Computed values

PBEsol predicts that a (001)-oriented surface of SnZn2Au8 in C2/m (film thickness 12.8 Å) (remark: doubtful) has a density of states within about 0.2 eV of the Fermi energy of 0.263 states/eV per atom. r2SCAN gives a (110)-oriented surface of Ru3NbTa2 in P4/mmm (film thickness 6.4 Å) (remark: doubtful) a density of states within about 0.2 eV of the Fermi energy of 0.680 states/eV per atom. optB86b-vdW predicts that a (100)-oriented surface of lanthanum titanium trioxide in C2/m (film thickness 13.1 Å) has a density of states within about 0.2 eV of the Fermi energy of 0.250 states/eV per atom. r2SCAN gives a (010)-oriented surface of InZr5 in Cmmm (film thickness 13.6 Å) a density of states within about 0.2 eV of the Fermi energy of 1.399 states/eV per atom. PBEsol gives a (001)-oriented surface of MoW6 in I4/mmm (film thickness 11.0 Å) a density of states within about 0.2 eV of the Fermi energy of 0.826 states/eV per atom. HSE06 gives a (110)-oriented surface of Y2MgSe3 in I4/mmm (film thickness 11.2 Å) a density of states within about 0.2 eV of the Fermi energy of 0.320 states/eV per atom. PBEsol predicts that a (100)-oriented surface of uranium diarsenide in P4/nmm (film thickness 7.8 Å) has a density of states within about 0.2 eV of the Fermi energy of 1.765 states/eV per atom, a spin polarisation of the electronic states near the Fermi level of 82.32 % and a largest local magnetic moment (spin contribution) of 1.383 Bohr magnetons. HSE06 gives a (100)-oriented surface of Ni4Co4Mn in I4/mmm (film thickness 3.7 Å) a density of states within about 0.2 eV of the Fermi energy of 0.296 states/eV per atom, a spin polarisation of the electronic states near the Fermi level of -12.59 % and a largest local magnetic moment (spin contribution) of 3.924 Bohr magnetons. r2SCAN+SOC gives Pt4Rh4Ru in I4/mmm a density of states within about 0.2 eV of the Fermi energy of 1.442 states/eV per atom. HSE06 predicts that a (100)-oriented surface of Ga2IrTi5 in I4/mmm (film thickness 4.5 Å) has a density of states within about 0.2 eV of the Fermi energy of 0.639 states/eV per atom. PBEsol predicts that a (001)-oriented surface of B20 AlPt (film thickness 9.7 Å) has a density of states within about 0.2 eV of the Fermi energy of 0.291 states/eV per atom. HSE06 gives a (100)-oriented surface of YMg5Ca2 in I4/mmm (film thickness 13.3 Å) (remark: doubtful) a density of states within about 0.2 eV of the Fermi energy of 0.530 states/eV per atom.